First-principles data

With optB88-vdW//rev-vdW-DF2, we obtain for the reaction Hf(NH)Cl3* → HfNCl3* + H* on Hf/N-terminated HfN(100) (remark: the same calculation in rev-vdW-DF2 missed its lab check; the program warned about an electronic state) a transition-state energy relative to the adsorbed reactant of 1.79 eV. Calculations on Al(N(CH₃)₃) dissociation to Al + N(CH₃)₃ (all species adsorbed on Rh(111)) with RPBE//rev-vdW-DF2 yield a transition-state energy relative to the adsorbed reactant of 1.17 eV. Calculations on the reaction Mo(N(CH3)2)4* → Mo(CH3NCH2)(N(CH3)2)3* + H* on Mo(110) precovered with 11.4 H per nm² (1.75 nm² cell) with optB88-vdW//rev-vdW-DF2 (remark: the same calculation in rev-vdW-DF2 missed its lab check on clean surfaces' barriers) yield a transition-state energy relative to the adsorbed reactant of 0.71 eV, a transition-state energy relative to the gas-phase reactant of -2.24 eV and a transition-state destabilization relative to the clean surface, both energies referenced to the gas (positive = less stable) of 1.29 eV. Calculations on splitting of chemisorbed CHOH into adsorbed COH and a hydrogen adatom on Al-terminated RuAl(100) with RPBE//rev-vdW-DF2 yield a transition-state energy relative to the adsorbed reactant of 1.10 eV. Calculations on loss of the cyclo-CH₂CHCHCHCHCH ligand from Ru(cyclo-CH₂CHCHCHCHCH)(C₆H₆)* to the Ru(0001) surface, leaving Ru(C₆H₆)* with r2SCAN+rVV10//rev-vdW-DF2 (remark: the same calculation in rev-vdW-DF2 missed its lab check; the barrier may be far too high, as the path may not begin at the reactant's lowest pose) yield a transition-state energy relative to the adsorbed reactant of 1.09 eV. Calculations on I transfer from adsorbed SiI₂N(C(CH₃)(NCH(CH₃)₂))(CH(CH₃)₂) to the Ni/Si-terminated NiSi(111) surface (forming SiIN(C(CH₃)(NCH(CH₃)₂))(CH(CH₃)₂)* and I*) with RPBE//rev-vdW-DF2 (remark: the saddle has no imaginary mode on a rigid slab; close to its periodic image, so may depend on the cell's size) yield a transition-state energy relative to the adsorbed reactant of 0.10 eV. With RPBE//rev-vdW-DF2, we obtain for F loss from MoF₆* to form MoF₅* and F* on the Si-terminated (112) facet of tetragonal-phase MoSi₂ already carrying 16.9 Si adatoms per nm² (1.24 nm² cell) (remark: the layer rearranges into a lower form than its reference; the layer has a lower arrangement that the search missed; the surface itself rearranges; counts from the reactant's rearranged layer; only an estimate, as no saddle converged; further bonds break past the saddle; the top lies below the separated reactants or products) a transition-state energy relative to the adsorbed reactant of -0.11 eV. Calculations on CH₂OH(a) → CH₂(a) + OH(a), CoSi(100), Co/Si termination with optB88-vdW//rev-vdW-DF2 (remark: the same calculation in rev-vdW-DF2 missed its lab check) yield a transition-state energy relative to the adsorbed reactant of 0.15 eV. With rev-vdW-DF2, we obtain for the reaction Mo(NH2)Br4* → Mo(HBr)(NH)Br3* on Mo/N-terminated β-Mo2N(001) (remark: this method missed its lab check) a transition-state energy relative to the adsorbed reactant of 1.69 eV. Calculations on the reaction IrH(PF₃)* → IrH* + PF₃* on Si-terminated IrSi(011) (axes b < a < c) with RPBE//rev-vdW-DF2 (remark: a much lower path may exist; only an estimate, as no saddle converged) yield a transition-state energy relative to the adsorbed reactant of 1.93 eV. Calculations on splitting of chemisorbed AlH(CH₃)F into adsorbed AlH(CH₃) and a fluorine adatom on Al-terminated Al₃Ta(110) with RPBE//rev-vdW-DF2 (remark: the top lies below the separated reactants or products) yield a transition-state energy relative to the adsorbed reactant of 0.56 eV and a transition-state energy relative to the gas-phase reactant of -0.89 eV. Calculations on cyclo[CH(SiI₂)CHCHCHCH](ads) → cyclo[CH(SiI)CHCHCHCH](ads) + I(ads) over Si-terminated Mo₃Si (110) with r2SCAN+rVV10//rev-vdW-DF2 (remark: the same calculation in rev-vdW-DF2 missed its lab check) yield a transition-state energy relative to the adsorbed reactant of 0.32 eV.